crystal; space group; case; functional; remark; result
As2FeZr6; P-62m; lead incorporated on the arsenic sublattice (Pb_As), site fraction 1/6; HSE06; -; density of states within about 0.4 eV of the Fermi level 0.681 states/eV per atom
nordenskiöldine (B2CaO6Sn); -; neutral calcium vacancy (V_Ca), 40-atom cell, chemical potentials of the pure elements; r2SCAN+D3(BJ); doubtful: it includes the strain energy of another functional's geometry; formation energy 12.2 eV
ScIn2Al2N5; Imm2; Cd substituting for Al, 1 in 10; PBEsol; -; "net spin moment of the cell 1 μB; largest spin moment on one atom 0.276 μB"
ScAsS3; Pnma; Sn substituting for As, 1 in 8; rVV10; -; substitution energy -0.4 eV